First-principles data

We ran GFN1-xTB (tight binding) on ordered Al0.5Ga0.5P in Pmn21 and found that its mixing energy relative to AlP and GaP in the P42/mnm structure is -41.92 meV atom⁻¹.